Computed values

When a (110)-oriented surface of niobium selenide Nb5Se4 (space group I4/m, #87) (7.0 Å film) is calculated with r2SCAN, the average nearest-neighbor distance is 2.650 Å, the distance between the top and bottom atomic planes of the slab is 4.785 Å and the minimum nearest-neighbour distance is 2.641 Å. When a (10-10)-oriented surface of CeBr3 (cerous bromide) (space group P6_3/m, #176) (13.8 Å film) is calculated with r2SCAN, the CBM depth below vacuum is 5.2 eV. We ran r2SCAN on V substituting for Mo (11-fold site) in Mo3Al8 (space group C2/m) (1 in 9) and found that its DOS near E_F (about ±0.4 eV) is 0.258 states/eV per atom. We ran SCAN+rVV10 on Cr_V in tetragonal scheelite bismuth vanadium tetraoxide (1 in 4) and found that its net spin magnetic moment per cell is 1 μB and its maximum local spin moment is 0.945 μB. When V_Sc (q = 0) (site 2 of 4) in yttrium scandium nitride YScN2 (space group Pmm2, #25) (32-atom cell) is calculated with r2SCAN (remark: doubtful: the moment doesn't fit the electron count, so bands are partly filled on this k-mesh), the net spin magnetic moment per cell is 2.132 μB and the maximum local spin moment is 0.318 μB. We ran PBEsol on Ti4InAg5Al6 intermetallic (space group Fmmm, #69) and found that its volume per atom is 16 Å^3/atom. When Ir6CoGa5 (space group Immm) is calculated with LDA, the DOS near E_F (about ±0.4 eV) is 0.600 states/eV per atom, the spin polarisation near the Fermi level is -44.03 % and the maximum local spin moment is 1.617 μB. We ran HSE06 on a (11-20)-oriented surface of BaZnSn intermetallic (space group P6_3/mmc, #194) (9.3 Å film) and found that its computed bandgap energy is 0.5 eV. When the (001) surface of Sr2Pt2Al3 (space group C2/m) (19.4 Å film) is calculated with r2SCAN, the DOS near E_F (about ±0.2 eV) is 0.371 states/eV per atom. When O_i (q = 0) in lanthanum hydride La2H5 (space group I4_1/amd, #141) (28-atom cell, H-rich) is calculated with PBEsol, the formation energy E_f is -5.2 eV. When a (11-20)-oriented surface of ordered AlP0.75As0.25 (space group P3m1, #156) (7.8 Å film) is calculated with PBEsol, the CBM depth below vacuum is 4.0 eV. When V_Zr (q = 0) in calcium zirconium iron silicide CaZrFe4Si4 (space group P4/mmm, #123) (40-atom cell) is calculated with PBEsol, the mean outward NN displacement Δr around the defect is -0.003 Å and the largest host-atom relaxation distance is 0.062 Å. When a (100)-oriented surface of Cs2F5NbORb (space group I4mm, #107) (6.6 Å film) is calculated with AM05 (remark: doubtful: the average over energy may be far from the value at the Fermi level itself, and can even change the other way), the DOS near E_F (about ±0.2 eV) is 0.620 states/eV per atom. When C2CuNZr4 (space group R-3m, #166) is calculated with PBEsol, the volume per atom is 14 Å^3/atom. When In substituting for Mg in MgFePd6 (space group P4/mmm) (1 in 4) is calculated with r2SCAN, the DOS near E_F (about ±0.4 eV) is 0.718 states/eV per atom, the spin polarisation near the Fermi level is -20.53 %, the net spin magnetic moment per cell is 18.71 μB and the maximum local spin moment is 3.561 μB. We ran HSE06 on Vac_Sb (q = 0) (site 1 of 2) in Sb2Se4V (space group C2/m, #12) (28-atom cell) and found that its computed largest E_g near the Fermi energy is 1.071 eV, its computed highest occupied to lowest unoccupied eigenvalue gap is 0.000 eV, its net spin magnetic moment per cell is 9 μB and its maximum local spin moment is 2.546 μB.